compound  symmetry  method  K_0 [GPa]
NbRuRhAl  P4mm  PET-OMat-S (machine-learned potential)  206